formula  space group  case  method  remark  result
perovskite BaTiO3 with 6 Ca for Ba in 8 formula units  -  one quasi-random cell, stress-free, space group P42mc, pseudocubic axes a ≤ b ≤ c, single domain at 0 K and fixed strain  r2SCAN+rVV10 with PBEsol's Born charges and ε∞  this method missed its lab check; the perovskite cell's tilts and polarity may come from its cation order; the cell is polar, so this may be a frozen ferroelectric's response  mean zero-frequency dielectric permittivity ε(0) 154; ε_s along a 212; ε_b(0) 212; static permittivity ε_c 37.3
single K atom on free-standing ML 1H-MoS₂ with an in-plane S divacancy, both vacancies in the top face at adjacent sites  -  -  r2SCAN+rVV10  this method missed its lab check  maximum binding energy over all sites, relative to the free atom (positive = bound) 3.05 eV; ΔE_TS for atom permeation, referenced to the gas-phase atom 6.39 eV; relative energy of the deepest site (zero: K atom in its bulk) -2.13 eV; transition-state energy for passing through the sheet, relative to bulk K 7.31 eV; lowest-energy-site energy with respect to an adatom on the pristine monolayer -1.11 eV; energy at the through-sheet saddle point with respect to an adatom on the defect-free sheet 8.33 eV
cubic Y2O3  Ia-3  interstitial H next to interstitial O, charge +1, atom: O with 1 H at 0.99 Å, 4 Y at 2.37 to 2.81 Å and 1 O at 2.72 Å, 1.0 Å from the defect  PBEsol ΔSCF on r2SCAN geometries  such values missed their lab check  O 1s XPS chemical shift relative to the defect-free host 2.42 eV
Al-terminated θ-CuAl2(110) / 4 atomic planes of rock-salt TiN(001) / Al-terminated θ-CuAl2(110) junction  -  lowest layer named first, shared in-plane supercell holding 5:12:5 surface cells, peak strain 2.8%, angle between close-packed rows across the lower interface 16°, across the upper 16°  r2SCAN  this method missed its lab check; an idealized interface; a lower structure may exist  adhesion work between TiN and the top CuAl₂ 1.18 J m-2
gaseous SnI2  -  name: tin diiodide  binary-encounter-Bethe (BEB) theory on Hartree-Fock orbitals with an ωB97M-V threshold  not checked against measurements  total electron-impact ionization cross section at the peak 15.1 Å²; electron energy at the ionization cross section maximum 50 eV
HBr-induced splitting of WO₂(OH)-OWO₂OH (WO₃ model cluster) at its W–O bond under aqueous conditions  -  3 additional explicit water molecules, 1 M preassociated etchant, incoming ligand binds to the metal first  LC-ωPBE-D3(BJ)/SMD//B3LYP-D4  this method missed its lab check; the change with temperature is unreliable; the metal has fewer neighbors than in many solids, so may react far more easily than its film; the metal may hold too few waters; ωB97M-V's barriers on metals are below measured ones; forms with a further bridge, which can be much lower, were left out  log10(k_Eyring/s⁻¹) per bond at 80 °C with 1 mol/L pre-associated etchant 5.8
CoCl₂(101̄4) slab with one more CoCl₂ unit  -  reaction Co(CH3)* + Cl* + CH4(g) → Co(CH3)2* + HCl(g) at the added Co atom (originally bonded to 4 Cl), surface unit cell of 1.49 nm²  HSE06-D3(BJ)//r2SCAN+rVV10  not checked against measurements; another spin state is close in energy  energy of reaction for ligand uptake 2.84 eV
hydroxylated (1̄11) face of monoclinic-phase ZrO₂ bearing 4.5 bridging OH groups per square nanometer  -  O atom (in Cl2HHfO; bonded to H and Hf, and to Zr of the surface) of the adsorbed product of the step O-HfCl3* + H2O → O-HfCl2(OH)* + HCl (earlier: HfCl4 binds at O-H and loses Cl as HCl), coverage 0.75 × 10¹⁴ cm⁻²  r2SCAN ΔSCF on r2SCAN+rVV10 geometries  not checked against measurements; the product may have lower forms  ΔE_B(O 1s) relative to O bound to 2 H in H₂O(g) -3.95 eV; initial-state term of ΔE_B(O 1s) relative to O attached to 2 H in H₂O gas -0.56 eV; final-state relaxation contribution to the O 1s chemical shift from oxygen bonded to 2 hydrogen atoms in the free H₂O molecule -3.39 eV
clean GaAs(111)B-(2×2) surface  -  reaction Ga(CH3)3(g) → Ga(CH3)2* + CH3* (dissociative adsorption) at two atoms of one trimer (bare As and bare As), surface cell area 1.66 nm²  HSE06-D3(BJ)//r2SCAN+rVV10  not checked against measurements  adsorption energy before reaction (negative if bound) -0.71 eV; product energy referenced to the separated reactants, at the energetically preferred site found -1.17 eV
α-cristobalite SiO2(101) with 4.9 single silanols per nm²  -  reaction O-SiH2(NEt2)* + NH2 → O-SiH(NEt2)* + NH3 (hydrogen abstraction by a radical; following O-H* + SiH2(NEt2)2 → O-SiH2(NEt2)* + HNEt2; the grafted Si is bonded to one O of the surface), 1.63 nm² cell  transition-state theory on r2SCAN+rVV10  not checked against measurements; depends by tenths of an eV on whether the radical is hydrogen-bonded; depends on whether the radical takes a hydrogen bond  log10 of the gas-surface reaction rate per available site (s⁻¹) at a reactant partial pressure of 1 Torr and 200 °C 4.9; log10 of the gas-surface reaction rate per available site (s⁻¹) at a reactant partial pressure of 1 Torr and 300 °C 4.4; log10 of the gas-surface reaction rate per available site (s⁻¹) at a reactant partial pressure of 1 Torr and 400 °C 4.1; log_10 k(100 °C) for barrier crossing by the adsorbed reactant (k in s⁻¹) 11.3; log_10 k(200 °C) for barrier crossing by the adsorbed reactant (k in s⁻¹) 11.4; log_10 k(300 °C) for barrier crossing by the adsorbed reactant (k in s⁻¹) 11.5
(010)-oriented monoclinic HfO₂ between two (001)-oriented TiN electrodes  -  added N atom (bonded to 1 Ti at 1.90 Å and 2 Hf at 1.95 to 2.14 Å; 2.1 Å into the monoclinic HfO2(010) from the electrode's outer plane) at N on O's site (2.1 Å into the monoclinic HfO2(010) from the electrode's outer plane) in a stack  r2SCAN ΔSCF  atoms' shifts narrowly missed their lab check; one small model of the interface; the stack has a lower, rebuilt form; includes a wider rearrangement of the stack; atoms move off their sites  XPS binding energy of N 1s with respect to the Fermi level, calibrated to a single experimental line 395.82 eV; N 1s core-level shift relative to the mean binding energy inside the defect-free electrode -1.22 eV
Cl atom transfer from adsorbed Al(CH₃O)Cl to the Al-terminated Al₃Ta(110) surface, leaving Al(CH₃O)*  -  -  harmonic transition-state theory on rev-vdW-DF2  this method missed its lab check on barriers  log10(k_1/s⁻¹), forward step, T = 200 °C 4.7; log10(k_1/s⁻¹), forward step, T = 300 °C 6.2; log10(k_1/s⁻¹), forward step, T = 400 °C 7.1; log10 of the site-normalized backward rate constant in s⁻¹ at unit coverages, 300 °C 13.1